* CoFe14Ge (space group #65): r2SCAN meta-GGA mean atoms-in-molecules (AIM) basin volume for Fe 11.6 Å3, mean atoms-in-molecules (AIM) basin volume for Co 12.0 Å3, mean atoms-in-molecules (AIM) basin volume for Ge 14.7 Å3